1. CuHfGe2 [P4/nmm, #129]: the Boltzmann equation for a metal (on r2SCAN's electron-phonon coupling, with PBEsol's spin-orbit correction) mean free path of electrons at 300 K in r2SCAN, with any correction for spin-orbit coupling 7.0 nm, phonon-limited resistivity at 300 K 22.03 μΩ cm, resistivity at 300 K of a square wire 8 nm wide in r2SCAN, with any correction for spin-orbit coupling 34.3 μΩ cm, Drude lifetime of the electrons at 300 K in r2SCAN, with any correction for spin-orbit coupling 9.6 fs, ratio of the highest to the lowest resistivity by direction in r2SCAN, with any correction for spin-orbit coupling 2.04, phonon-limited resistivity at 300 K along the best direction in r2SCAN, with any correction for spin-orbit coupling 18.29 μΩ cm
2. Ni3InSn2 [P6/mmm]: the Boltzmann equation for a metal (on r2SCAN's electron-phonon coupling, with PBEsol's spin-orbit correction) mean free path of electrons at 300 K in r2SCAN, with any correction for spin-orbit coupling 18.9 nm, phonon-limited resistivity at 300 K in r2SCAN, with any correction for spin-orbit coupling 8.75 μΩ cm, resistivity at 300 K of a square wire 8 nm wide in r2SCAN, with any correction for spin-orbit coupling 10.4 μΩ cm, Drude lifetime of the electrons at 300 K in r2SCAN, with any correction for spin-orbit coupling 28.4 fs, ratio of the highest to the lowest resistivity by direction 4.81, phonon-limited resistivity at 300 K along the best direction 4.13 μΩ cm
3. Ga3ZnPr [I4mm, #107]: phonons alone in r2SCAN, at 300 K mean free path of electrons at 300 K in r2SCAN, with any correction for spin-orbit coupling 12.2 nm, phonon-limited resistivity at 300 K in r2SCAN, with any correction for spin-orbit coupling 22.05 μΩ cm
4. Zr5CuPb3 [P63/mcm]: the Boltzmann equation for a metal (on r2SCAN's electron-phonon coupling, with PBEsol's spin-orbit correction) mean free path of electrons at 300 K in r2SCAN, with any correction for spin-orbit coupling 2.3 nm, phonon-limited resistivity at 300 K in r2SCAN, with any correction for spin-orbit coupling 95.43 μΩ cm, resistivity at 300 K of a square wire 8 nm wide in r2SCAN, with any correction for spin-orbit coupling 47.3 μΩ cm, Drude lifetime of the electrons at 300 K 7.53 fs, ratio of the highest to the lowest resistivity by direction in r2SCAN, with any correction for spin-orbit coupling 5.75, phonon-limited resistivity at 300 K along the best direction in r2SCAN, with any correction for spin-orbit coupling 42.88 μΩ cm
5. Zr3N2 [R-3c, #167]: phonons alone in r2SCAN, at 300 K mean free path of electrons at 300 K in r2SCAN, with any correction for spin-orbit coupling 5.1 nm, phonon-limited resistivity at 300 K in r2SCAN, with any correction for spin-orbit coupling 44.72 μΩ cm
6. Ti3Ga2N [P4132]: phonons alone in r2SCAN, at 300 K mean free path of electrons at 300 K in r2SCAN, with any correction for spin-orbit coupling 3.7 nm, phonon-limited resistivity at 300 K in r2SCAN, with any correction for spin-orbit coupling 71.57 μΩ cm
7. NbTa3C [C2/m, #12]: the Boltzmann equation for a metal (on r2SCAN's electron-phonon coupling, with PBEsol's spin-orbit correction) mean free path of electrons at 300 K in r2SCAN, with any correction for spin-orbit coupling 5.1 nm, phonon-limited resistivity at 300 K in r2SCAN, with any correction for spin-orbit coupling 22.41 μΩ cm, resistivity at 300 K of a square wire 8 nm wide in r2SCAN, with any correction for spin-orbit coupling 16.8 μΩ cm, Drude lifetime of the electrons at 300 K in r2SCAN, with any correction for spin-orbit coupling 9.1 fs, ratio of the highest to the lowest resistivity by direction 5.89, phonon-limited resistivity at 300 K along the best direction 12.05 μΩ cm
8. Nb3TiC4 [Cmmm, #65]: phonons alone in r2SCAN, at 300 K mean free path of electrons at 300 K in r2SCAN, with any correction for spin-orbit coupling 4.0 nm, phonon-limited resistivity at 300 K 22.16 μΩ cm
9. Y3As2Te [P-3m1, #164]: the Boltzmann equation for a metal (on r2SCAN's electron-phonon coupling, with PBEsol's spin-orbit correction) mean free path of electrons at 300 K in r2SCAN, with any correction for spin-orbit coupling 15.1 nm, phonon-limited resistivity at 300 K in r2SCAN, with any correction for spin-orbit coupling 20.23 μΩ cm, resistivity at 300 K of a square wire 8 nm wide in r2SCAN, with any correction for spin-orbit coupling 42.2 μΩ cm, Drude lifetime of the electrons at 300 K in r2SCAN, with any correction for spin-orbit coupling 20.8 fs, ratio of the highest to the lowest resistivity by direction in r2SCAN, with any correction for spin-orbit coupling 2.98, phonon-limited resistivity at 300 K along the best direction in r2SCAN, with any correction for spin-orbit coupling 15.75 μΩ cm
10. HfTa3Ga2 [Fmm2]: the Boltzmann equation for a metal (on r2SCAN's electron-phonon coupling, with PBEsol's spin-orbit correction) mean free path of electrons at 300 K in r2SCAN, with any correction for spin-orbit coupling 4.3 nm, phonon-limited resistivity at 300 K 43.24 μΩ cm, resistivity at 300 K of a square wire 8 nm wide in r2SCAN, with any correction for spin-orbit coupling 32.5 μΩ cm, Drude lifetime of the electrons at 300 K in r2SCAN, with any correction for spin-orbit coupling 8.9 fs, ratio of the highest to the lowest resistivity by direction in r2SCAN, with any correction for spin-orbit coupling 2.47, phonon-limited resistivity at 300 K along the best direction in r2SCAN, with any correction for spin-orbit coupling 26.11 μΩ cm
11. PbBa [Cmcm, #63]: the Boltzmann equation for a metal (on r2SCAN's electron-phonon coupling, with PBEsol's spin-orbit correction) mean free path of electrons at 300 K in r2SCAN, with any correction for spin-orbit coupling 10.4 nm, phonon-limited resistivity at 300 K in r2SCAN, with any correction for spin-orbit coupling 64.68 μΩ cm, resistivity at 300 K of a square wire 8 nm wide in r2SCAN, with any correction for spin-orbit coupling 67.8 μΩ cm, Drude lifetime of the electrons at 300 K in r2SCAN, with any correction for spin-orbit coupling 20.1 fs, ratio of the highest to the lowest resistivity by direction 6.53, phonon-limited resistivity at 300 K along the best direction 39.19 μΩ cm
12. Al5Ir2Ac [Immm, #71]: the Boltzmann equation for a metal (on r2SCAN's electron-phonon coupling, with PBEsol's spin-orbit correction) mean free path of electrons at 300 K in r2SCAN, with any correction for spin-orbit coupling 6.3 nm, phonon-limited resistivity at 300 K 30.41 μΩ cm, resistivity at 300 K of a square wire 8 nm wide in r2SCAN, with any correction for spin-orbit coupling 32.4 μΩ cm, Drude lifetime of the electrons at 300 K in r2SCAN, with any correction for spin-orbit coupling 8.6 fs, ratio of the highest to the lowest resistivity by direction in r2SCAN, with any correction for spin-orbit coupling 2.27, phonon-limited resistivity at 300 K along the best direction in r2SCAN, with any correction for spin-orbit coupling 20.90 μΩ cm
13. MoTiAs2 [Pmc21, #26]: phonons alone in r2SCAN, at 300 K mean free path of electrons at 300 K in r2SCAN, with any correction for spin-orbit coupling 4.7 nm, phonon-limited resistivity at 300 K 82.82 μΩ cm
14. Pt2Y3Ca [Pmc21, #26]: the Boltzmann equation for a metal (on r2SCAN's electron-phonon coupling, with PBEsol's spin-orbit correction) mean free path of electrons at 300 K in r2SCAN, with any correction for spin-orbit coupling 1.4 nm, phonon-limited resistivity at 300 K 248.91 μΩ cm, resistivity at 300 K of a square wire 8 nm wide in r2SCAN, with any correction for spin-orbit coupling 151.2 μΩ cm, Drude lifetime of the electrons at 300 K in r2SCAN, with any correction for spin-orbit coupling 6.6 fs, ratio of the highest to the lowest resistivity by direction in r2SCAN, with any correction for spin-orbit coupling 3.01, phonon-limited resistivity at 300 K along the best direction in r2SCAN, with any correction for spin-orbit coupling 138.41 μΩ cm
15. Bi3Sr [Pm-3m, #221]: the Boltzmann equation for a metal (on r2SCAN's electron-phonon coupling, with PBEsol's spin-orbit correction) mean free path of electrons at 300 K in r2SCAN, with any correction for spin-orbit coupling 2.0 nm, phonon-limited resistivity at 300 K in r2SCAN, with any correction for spin-orbit coupling 91.26 μΩ cm, resistivity at 300 K of a square wire 8 nm wide in r2SCAN, with any correction for spin-orbit coupling 102.6 μΩ cm, Drude lifetime of the electrons at 300 K in r2SCAN, with any correction for spin-orbit coupling 2.0 fs, ratio of the highest to the lowest resistivity by direction in r2SCAN, with any correction for spin-orbit coupling 1.00, phonon-limited resistivity at 300 K along the best direction in r2SCAN, with any correction for spin-orbit coupling 91.26 μΩ cm
16. Cu3Al [Pmmn]: phonons alone in r2SCAN, at 300 K mean free path of electrons at 300 K in r2SCAN, with any correction for spin-orbit coupling 19.3 nm, phonon-limited resistivity at 300 K 4.41 μΩ cm
17. Ga3CuLi4 [P-4m2, #115]: phonons alone in r2SCAN, at 300 K mean free path of electrons at 300 K in r2SCAN, with any correction for spin-orbit coupling 14.8 nm, phonon-limited resistivity at 300 K 8.96 μΩ cm
18. Sc5Se6 [C2/m]: phonons alone in r2SCAN, at 300 K mean free path of electrons at 300 K in r2SCAN, with any correction for spin-orbit coupling 4.9 nm, phonon-limited resistivity at 300 K 36.50 μΩ cm
19. Nd2Zn2Ga3 [Cmcm]: phonons alone in r2SCAN, at 300 K mean free path of electrons at 300 K in r2SCAN, with any correction for spin-orbit coupling 6.0 nm, phonon-limited resistivity at 300 K 54.29 μΩ cm
20. Sc4TiN4 [I4/m]: phonons alone in r2SCAN, at 300 K mean free path of electrons at 300 K in r2SCAN, with any correction for spin-orbit coupling 7.8 nm, phonon-limited resistivity at 300 K in r2SCAN, with any correction for spin-orbit coupling 30.54 μΩ cm
21. La2SrTe3 [P-3m1, #164]: the Boltzmann equation for a metal (on r2SCAN's electron-phonon coupling, with PBEsol's spin-orbit correction) mean free path of electrons at 300 K in r2SCAN, with any correction for spin-orbit coupling 5.3 nm, phonon-limited resistivity at 300 K 70.61 μΩ cm, resistivity at 300 K of a square wire 8 nm wide in r2SCAN, with any correction for spin-orbit coupling 74.8 μΩ cm, Drude lifetime of the electrons at 300 K in r2SCAN, with any correction for spin-orbit coupling 10.6 fs, ratio of the highest to the lowest resistivity by direction in r2SCAN, with any correction for spin-orbit coupling 5.76, phonon-limited resistivity at 300 K along the best direction in r2SCAN, with any correction for spin-orbit coupling 51.16 μΩ cm
22. CaIr2Ge2 [I4/mmm]: the Boltzmann equation for a metal (on r2SCAN's electron-phonon coupling, with PBEsol's spin-orbit correction) mean free path of electrons at 300 K in r2SCAN, with any correction for spin-orbit coupling 12.1 nm, phonon-limited resistivity at 300 K 16.76 μΩ cm, resistivity at 300 K of a square wire 8 nm wide in r2SCAN, with any correction for spin-orbit coupling 27.2 μΩ cm, Drude lifetime of the electrons at 300 K in r2SCAN, with any correction for spin-orbit coupling 16.8 fs, ratio of the highest to the lowest resistivity by direction in r2SCAN, with any correction for spin-orbit coupling 1.74, phonon-limited resistivity at 300 K along the best direction in r2SCAN, with any correction for spin-orbit coupling 12.02 μΩ cm
23. IrTa8 [I4/mmm, #139]: the Boltzmann equation for a metal (on r2SCAN's electron-phonon coupling, with PBEsol's spin-orbit correction) mean free path of electrons at 300 K in r2SCAN, with any correction for spin-orbit coupling 3.9 nm, phonon-limited resistivity at 300 K in r2SCAN, with any correction for spin-orbit coupling 28.57 μΩ cm, resistivity at 300 K of a square wire 8 nm wide in r2SCAN, with any correction for spin-orbit coupling 22.4 μΩ cm, Drude lifetime of the electrons at 300 K in r2SCAN, with any correction for spin-orbit coupling 6.8 fs, ratio of the highest to the lowest resistivity by direction 2.46, phonon-limited resistivity at 300 K along the best direction 17.25 μΩ cm
24. Nb2CAs MAX phase [P63/mmc]: phonons alone in r2SCAN, at 300 K mean free path of electrons at 300 K in r2SCAN, with any correction for spin-orbit coupling 7.3 nm, phonon-limited resistivity at 300 K 18.16 μΩ cm [observed: resistivity 130 μΩ cm (211 MAX phase, 300 K)]